Computed values

| crystal | system | functional | remark | result |
|---|---|---|---|---|
| wurtzite GaN with In on 8.33% of the cation sites | (0001) film at +2% biaxial strain, one quasi-random Ga44In4N48 cell, single domain | r2SCAN+rVV10 | - | e33 (clamped-ion) -0.79 C m⁻²; piezoelectric tensor component e33, internal-displacement contribution 1.88 C m⁻²; clamped-ion elastic stiffness constant c33 418 GPa |
| vacancy-compensated Co-doped Pca2₁ ZrO₂, Co on 6.25% of cation sites and vacancies on 3.12% of O sites | at zero stress, single quasirandom Zr₃₀Co₂O₆₂ supercell without domain walls, tensor axes: 1 long axis, 3 along P (P = 0 in fluorite) | r2SCAN+rVV10 | - | e33 (clamped-ion) 0.58 C m⁻²; piezoelectric tensor component e33, internal-displacement contribution -1.90 C m⁻²; clamped-ion elastic stiffness constant c33 411 GPa |
| polar orthorhombic ZrO₂ with Ti substituting for 6.25% of the cations | (111) film with εxx = εyy = -2% in the film plane, one quasirandom Zr₃₀Ti₂O₆₄ supercell, monodomain, index 1 for the long axis, index 3 for the polarization direction relative to fluorite | r2SCAN+rVV10 | - | e33 (clamped-ion) 0.67 C m⁻²; piezoelectric tensor component e33, internal-displacement contribution -2.95 C m⁻²; clamped-ion elastic stiffness constant c33 441 GPa |
| polar orthorhombic (Pca21) ZrO2 with Si on 3.12% of the cation sites and uncompensated vacancies on 1.56% of the O sites | stress-free, one quasi-random Zr31SiO63 cell, single domain, axis 1 the long one and 3 along the polarization as counted from fluorite | r2SCAN+rVV10 | - | e33 (clamped-ion) 0.62 C m⁻²; piezoelectric tensor component e33, internal-displacement contribution -2.39 C m⁻²; clamped-ion elastic stiffness constant c33 422 GPa |
| vacancy-compensated Gd-doped Pca2₁ ZrO₂, Gd on 18.8% of cation sites and vacancies on 4.69% of O sites | at zero stress, single quasirandom Zr₂₆Gd₆O₆₁ supercell without domain walls, tensor axes: 1 long axis, 3 along P (P = 0 in fluorite) | r2SCAN+rVV10 | the polar phase is strongly distorted; a more distorted form of the stress-free polar phase is lower; linear only in small strains; functionals disagree widely | e33 (clamped-ion) 0.42 C m⁻²; piezoelectric tensor component e33, internal-displacement contribution -0.82 C m⁻² |
| P-doped wurtzite GaN (4.17% anion substitution) | Ga₄₈P₂N₄₆ supercell, zero stress, monodomain | r2SCAN+rVV10 | - | e33 (clamped-ion) -0.86 C m⁻²; piezoelectric tensor component e33, internal-displacement contribution 1.62 C m⁻²; clamped-ion elastic stiffness constant c33 450 GPa |
| wurtzite ZnO | (0001) film at +1% biaxial strain, single domain | r2SCAN+rVV10 | - | e33 (clamped-ion) -0.66 C m⁻²; piezoelectric tensor component e33, internal-displacement contribution 2.12 C m⁻²; clamped-ion elastic stiffness constant c33 297 GPa |
| polar orthorhombic (Pca21) ZrO2 with Ce on 6.25% of the cation sites | (111) film at +1% biaxial strain, one quasi-random Zr30Ce2O64 cell, single domain, axis 1 the long one and 3 along the polarization as counted from fluorite | r2SCAN+rVV10 | - | e33 (clamped-ion) 0.65 C m⁻²; piezoelectric tensor component e33, internal-displacement contribution -2.27 C m⁻²; clamped-ion elastic stiffness constant c33 408 GPa |
| La,F-codoped polar orthorhombic HfO₂ (Pca2₁) with La on 3.12% of cation sites and F on 1.56% of anion sites | at zero stress, single quasirandom Hf₃₁LaO₆₃F supercell without domain walls, tensor axes: 1 long axis, 3 along P (P = 0 in fluorite) | r2SCAN+rVV10 | - | e33 (clamped-ion) 0.60 C m⁻²; piezoelectric tensor component e33, internal-displacement contribution -2.05 C m⁻²; clamped-ion elastic stiffness constant c33 444 GPa |
| wurtzite GaN co-doped with Ca (8.33% of cation sites) and Hf (8.33% of cation sites) | (0001) film, εxx = εyy = 0%, single SQS cell (Ga₄₀Ca₄Hf₄N₄₈), single ferroelectric domain | r2SCAN+rVV10 | - | e33 (clamped-ion) -0.84 C m⁻²; piezoelectric tensor component e33, internal-displacement contribution 1.96 C m⁻²; clamped-ion elastic stiffness constant c33 405 GPa |
| wurtzite AlN co-doped with Mg (25% of cation sites) and Ta (12.5% of cation sites) | single-domain, fully relaxed Al₃₀Mg₁₂Ta₆N₄₈ supercell, one special quasi-random structure | r2SCAN+rVV10 | - | e33 (clamped-ion) -0.46 C m⁻²; piezoelectric tensor component e33, internal-displacement contribution 2.51 C m⁻²; clamped-ion elastic stiffness constant c33 403 GPa |
| wurtzite AlN with Y on 8.33% of the cation sites | stress-free, one quasi-random Al44Y4N48 cell, single domain | r2SCAN+rVV10 | - | e33 (clamped-ion) -0.46 C m⁻²; piezoelectric tensor component e33, internal-displacement contribution 2.17 C m⁻²; clamped-ion elastic stiffness constant c33 437 GPa |
| wurtzite AlN with Mg on 8.33% of the cation sites and Si on 8.33% of the cation sites | (0001) film at 0% biaxial strain, one quasi-random Al40Mg4Si4N48 cell, single domain | r2SCAN+rVV10 | - | e33 (clamped-ion) -0.41 C m⁻²; piezoelectric tensor component e33, internal-displacement contribution 1.90 C m⁻²; clamped-ion elastic stiffness constant c33 470 GPa |
| wurtzite AlN with La on 16.7% of the cation sites | stress-free, one quasi-random Al40La8N48 cell, single domain | r2SCAN+rVV10 | - | e33 (clamped-ion) -0.64 C m⁻²; piezoelectric tensor component e33, internal-displacement contribution 1.81 C m⁻²; clamped-ion elastic stiffness constant c33 400 GPa |
| La–Ce co-doped polar o-phase Hf₀.₅Zr₀.₅O₂ (Pca2_1) with La on 6.25% and Ce on 3.12% of cation sites, compensated by vacancies on 1.56% of O sites | at zero stress, single quasirandom Zr₁₅Hf₁₄La₂CeO₆₃ supercell without domain walls, tensor axes: 1 long axis, 3 along P (P = 0 in fluorite) | r2SCAN+rVV10 | - | e33 (clamped-ion) 0.58 C m⁻²; piezoelectric tensor component e33, internal-displacement contribution -2.10 C m⁻²; clamped-ion elastic stiffness constant c33 420 GPa |
| vacancy-compensated Zn-doped Pca2₁ ZrO₂, Zn on 6.25% of cation sites and vacancies on 3.12% of O sites | at zero stress, single quasirandom Zr₃₀Zn₂O₆₂ supercell without domain walls, tensor axes: 1 long axis, 3 along P (P = 0 in fluorite) | r2SCAN+rVV10 | - | e33 (clamped-ion) 0.55 C m⁻²; piezoelectric tensor component e33, internal-displacement contribution -1.57 C m⁻²; clamped-ion elastic stiffness constant c33 422 GPa |